At the HSE06 on r2SCAN geometries level, a Zn atom (bonded to 4 O at 1.91 to 2.01 Å) in a-InGaZnO (In:Ga:Zn = 2:1:1) (sample 3, generated by quenching, no defect introduced) (remark: such values missed their lab check; a learned potential made the glass) shows a ⁶⁷Zn quadrupolar coupling constant C_Q of -18.0 MHz.
At the r2SCAN level, a Zn atom (bonded to 4 O; to 5 O without the defect; 3.99 Å from the defect) at an O vacancy (charge +2; the missing O was bonded to 1 In and 2 Ga; nearest metals Ga at 2.1 Å, In at 2.4 Å, Ga at 2.5 Å, Ga at 3.2 Å and Ga at 3.4 Å) in a-InGaZnO (In:Ga:Zn = 1:2:1) (remark: such values missed their lab check; a learned potential made the glass; the sign means little, as η is near 1) shows a ⁶⁷Zn quadrupolar coupling constant C_Q of -18.4 MHz and a quadrupolar asymmetry of 0.90.
At the HSE06 on r2SCAN geometries level, a Zn atom (with a share of the trapped electrons; neighbours O at 1.97 and 2.07 Å; H at 2.02 Å; nearest metal In at 2.75 Å; 1.91 Å from the defect) at an O vacancy holding one H (charge -1; as H on metal; the missing O was bonded to 1 Ga and 2 Zn; nearest metals Ga at 1.7 Å, Zn at 1.9 Å, Zn at 2.1 Å, Ga at 3.2 Å and Ga at 3.6 Å) in InGaZnO4 (amorphous) (remark: such values missed their lab check; a learned potential made the glass; it may ionize in a larger cell; metals trap two of the electrons, and in HSE06 such forms are almost never as stable as charge +1) shows a ⁶⁷Zn quadrupolar coupling constant C_Q of 25.4 MHz and a quadrupolar asymmetry of 0.84.
At the LAK on r2SCAN geometries level, a Zn atom (bonded to 4 O at 1.94 to 2.14 Å) in a-InGaZnO (In:Ga:Zn = 4:2:3) (sample 4, generated by quenching, no defect introduced) (remark: such values missed their lab check; a learned potential made the glass) shows a ⁶⁷Zn quadrupolar coupling constant C_Q of 25.0 MHz.